Within r2SCAN-D4//ωB97X-D3(BJ), the gas-phase dissociative electron attachment e⁻ + CuEt → Cu + C2H5⁻ (remark: not checked against measurements) is found to have a thermochemical threshold energy at 0 K of 2.65 eV.
Within DFT (LDA), rutile-structured TiO2 with Ti-site co-substitution of 2 Ga and 2 Ta per 8-f.u. supercell (energetically preferred among the configurations studied, no residual stress, space group No. 44 (Imm2), a ≤ b (ideal rutile host axes), monodomain at 0 K with strain held fixed) (remark: the same calculation in r2SCAN+rVV10 missed its lab check; functionals disagree on whether it's polar; the cell is polar, so this may be a frozen ferroelectric's response; undoped rutile TiO2 comes out much too soft) is found to have a permittivity between fields of ±1 MV/cm (along b) of 106, a polarization induced by 1 MV/cm (along b) of 9.30 μC/cm² and an energy density stored at 1 MV/cm (along b) of 4.25 J/cm³.
Within r2SCAN+rVV10, the fcc Rh(111) / one sheet of 2H-MoS2 / fcc Rh(111) junction (listed from the bottom up, matched at 4:3:4 surface cells, strained by up to 1.3%, each crystal's close-packed rows turned from the last one's by 30° then 30°, the two leads twinned, taking the sheet's zigzag rows) (remark: an idealized interface) is found to have a net Bader charge per area of the lower Rh of 1.0 e/nm², a net Bader charge per area of the 2H-MoS2 of -2.0 e/nm² and a net Bader charge per area of the upper Rh of 1.0 e/nm².
Substitutional Rh on the Hf site (Rh_{Hf}) in baddeleyite-type HfO2 (spin magnetic moments of 0 and 1 μB in charge states -1 and -2, respectively) was studied in HISS (remark: the host also self-traps holes; such values missed their lab check), where its emission width at 0 K (hole capture at charge -2) equals 0.60 eV.
Within r2SCAN+rVV10, polar orthorhombic (Pca21) ZrO2 with Sc on 18.8% of the cation sites and compensating vacancies on 4.69% of the O sites (stress-free, one quasi-random Zr26Sc6O61 cell, lowest unconstrained path found for polarization reversal in 32 formula units) (remark: a more distorted form of the stress-free polar phase is lower) is found to have a volume per cation site (at the transition state) of 33.58 Å³ and a calculated band gap (at the transition state) of 3.85 eV.
Within DFT-r2SCAN, a Zn atom (bonded to 4 O; 3.19 Å from the defect) at interstitial H (charge -1; as a hydroxyl; nearest metals Ga at 2.4 Å, Zn at 2.5 Å, Zn at 2.6 Å, Ga at 2.8 Å and Ga at 3.0 Å) in amorphous In-Ga-Zn oxide (In:Ga:Zn = 1:1:4) (remark: not checked against measurements; a learned potential made the glass; it may ionize in a larger cell; metals trap two of the electrons, and in HSE06 such forms are almost never as stable as charge +1; without the cell's charged background, about 0.2 eV higher per unit of positive charge; with the core hole its sign may differ) is found to have an initial-state Zn 1s binding-energy shift (relative to its element's mean in the defect-free film) of -0.18 eV and an initial-state Zn 1s binding-energy shift (relative to the same atom without the defect) of -0.05 eV.
YCl2(H2O)6⁺ (aq) (eight-coordinate dodecahedral, singlet spin state) was studied in ωB97M-V/SMD//B3LYP-D4 with no outer waters, where its intrinsic atomic orbital charge on Y equals 1.23 e, its mean intrinsic atomic orbital charge per Cl ligand equals -0.61 e, its mean intrinsic atomic orbital charge per water ligand equals 0.16 e and its intrinsic atomic orbital charge on the most positive H equals 0.435 e.
Pca2₁ ZrO2 with 6.25% Y on cation sites, compensated by vacancies on 1.56% of O sites (on a (111) polar-phase template at -3% epitaxial strain, in its own energetically favored orientation, one Zr30Y2O63 quasirandom configuration) was studied in r2SCAN+rVV10 (remark: not checked against measurements), where its energy relative to the polar Pca21 film equals -1.1 meV per formula unit.
Within DD-r2SCAN, Zn on Ga's site in InGaZnO4 in P2/m (with its cations ordered, net spin 1 μB at charge 0 and 0 μB at charge -1) (remark: such values missed their lab check) is found to have an emission width at 0 K (electron capture at charge 0) of 0.52 eV.
Within DD-PBE0 on HSE06 geometries, the Cr–B complex (Cr_{i}–B_{Si}) in diamond cubic Si (charge 0, spin 5/2, about C3v symmetry, nucleus: Si with 4 Si at 2.34 to 2.46 Å and 1 Cr at 2.48 Å, 2.48 Å from the atom with the most spin, mean of 3 alike) is found to have a net spin on the atom (in its Voronoi cell) of 0.128 electrons.
Within DFT-r2SCAN, the H–B complex (H_{i}–B_{Si}) in sinoite (Si2N2O) (charge 0, atom: O with 1 H at 0.96 Å and 1 Si at 1.64 Å, 1.0 Å from the defect) is found to have a Bader charge of O (ground state) of -1.46 e and a change in the Bader charge of O (from the perfect crystal) of 0.18 e.
wurtzite GaN with Li on 4.17% of the cation sites and P on 4.17% of the cation sites (stress-free, one quasi-random Ga44Li2P2N48 cell) was studied in DFT (LDA) (remark: not checked against measurements), where its static permittivity perpendicular to c (at fixed strain) equals 10.15 and its static permittivity along c (at fixed strain) equals 11.11.
the reaction cyclo[CH(Si)CHCHCHCH]* → (Cp)* + Si* on Si-terminated Mo3Si(110) was studied in optB88-vdW//rev-vdW-DF2 (remark: the same calculation in rev-vdW-DF2 missed its lab check), where its activation barrier from the adsorbed reactant equals 0.32 eV.
the third intermediate in the aqueous cleavage of the Hf-O bond of Hf(OH)3-OHf(OH)3 (a cluster model of HfO2) by HF2⁻ (3 further explicit waters, etchant at 1 mol/L, a path on which the metal first binds the new group; at this point: with the bond whole and a new group other than water on the metal) was studied in B3LYP-D4/C-PCM, where its Hf-O distance (bond to the leaving group) equals 2.204 Å.
Within optB88-vdW//rev-vdW-DF2, the surface reaction MoO2I2_ads → MoOI2_ads + O_ads on single-crystal Mo(111) (remark: the same calculation in rev-vdW-DF2 missed its lab check; a bond is so stretched that an adsorbate may be little more than its pieces; it probably has a faster way to split) is found to have an activation barrier from the adsorbed reactant of 0.64 eV.
the surface reaction WBr2_ads → WBr_ads + Br_ads on single-crystal W(110) was studied in optB88-vdW//rev-vdW-DF2 (remark: the same calculation in rev-vdW-DF2 missed its lab check), where its activation barrier from the adsorbed reactant equals 0.49 eV.
gaseous ICl3 (name: iodine trichloride) was studied in ωB97M-V//ωB97X-D3(BJ), where its Cl 3p share of the extra electron's orbital in the relaxed anion equals 51 %, its I 5p share of the extra electron's orbital in the relaxed anion equals 46 % and its root-mean-square radius of the extra electron's orbital in the relaxed anion equals 2.1 Å.
Within PBEsol on rescaled r2SCAN geometries, a freestanding NW (wire axis ∥ [100], D = 0.48 nm) of IrAl in Pm-3m (Al2Ir2 per period, 4 atoms in total) is found to have a density of states at the Fermi level of 0.562 states/(eV atom).
an isolated pair of neutral Ca and Zr atoms (lowest electronic state found, relative to the separate atoms) was studied in scalar-relativistic r2SCAN (remark: not checked against measurements; r2SCAN's free Zr atom has a configuration that isn't the lowest in CCSD(T)), where its interaction energy (1 Å apart) equals 130.2 eV, its interaction energy (1.1 Å apart) equals 86.04 eV, its interaction energy (1.2 Å apart) equals 56.91 eV, its interaction energy (1.3 Å apart) equals 38.00 eV, its interaction energy (1.4 Å apart) equals 25.35 eV and its interaction energy (1.5 Å apart) equals 16.77 eV.
Fe on Si's site in 4H-SiC in P63mc (4H polytype, charge -1, spin 5/2, on the hexagonal site of Si, about C3v symmetry, nucleus: Si with 4 C at 1.84 to 1.90 Å, 3.08 Å from the atom with the most spin, mean of 6 alike) was studied in DFT-HSE06 (remark: the isotropic part lacks core polarization), where its principal ²⁹Si hyperfine value (smallest in size) equals -3.02 MHz, its principal ²⁹Si hyperfine value (middle in size) equals -3.34 MHz and its principal ²⁹Si hyperfine value (largest in size) equals -4.97 MHz.
An O atom (bonded to 3 In and 1 Ga; 2.91 Å from the defect) at an O vacancy holding two H (charge 0; as two H on metals; the missing O was bonded to 1 In and 2 Ga; nearest metals Ga at 1.8 Å, In at 2.1 Å, Ga at 2.9 Å, Ga at 3.0 Å and Ga at 3.3 Å) in amorphous In-Ga oxide (In:Ga = 1:1) was studied in DFT-r2SCAN (remark: such values missed their lab check; a learned potential made the glass; includes a lasting rearrangement of the glass), where its quadrupole coupling C_Q of ¹⁷O equals -2.50 MHz and its field-gradient asymmetry η equals 0.89.
Within r2SCAN-D4//ωB97X-D3(BJ), e + CoCl(OH) → Cl + Co(OH)+ + 2e (dissociative ionization, gas phase) (remark: not checked against measurements) is found to have a thermochemical threshold energy at 0 K of 12.60 eV.
Within DFT-r2SCAN, an O vacancy with added H near the interface of HfO2/SiO2 on Si0.75Ge0.25(001) strained to Si (0.1 Å deep in amorphous SiO2, taking interface 1, its contact with the top (001) face of Si0.75Ge0.25, as the origin) (remark: one site in one model; shallow levels aren't counted) is found to have a stable charge with the Fermi level at the VBM of Si0.75Ge0.25 of 1 e and a stable charge with the Fermi level at the CBM of Si0.75Ge0.25 of -1 e.
F atom elimination from CF3O upon gas-phase electron capture to leave the COF2⁻ anion (parent molecule: trifluoromethoxy radical) was studied in CCSD(T)//ωB97X-D3(BJ) (remark: not checked against measurements), where its thermochemical threshold energy at 0 K equals 1.02 eV.